First-principles data

r2SCAN gives Nb2 O6 Sc1 (space group P4₂/mnm) a V/N of 11.9 Å³ per atom.
r2SCAN gives Nb2Te (space group P4/nmm) a √⟨v_F²⟩ of 2.52 10⁵ m/s, an unscreened plasma frequency along a of 2.74 eV, a ħω_p,b of 2.74 eV, a plasma frequency for light polarized along c of 1.81 eV and an in-plane ⟨ω_p⟩ (r2SCAN) of 2.74 eV.
r2SCAN predicts that Fe6 Ga6 Zr1 (space group Immm) has a largest atomic magnetic moment of 2.56 μB, a J_s of 0.90 T, an absolute spin polarisation at the Fermi level of 42 % and an E(lowest non-FM order) − E(FM) of 25 meV per magnetic atom.
r2SCAN predicts that wolframite-type scandium niobate (space group P2/c) has a B_0 of 180 GPa.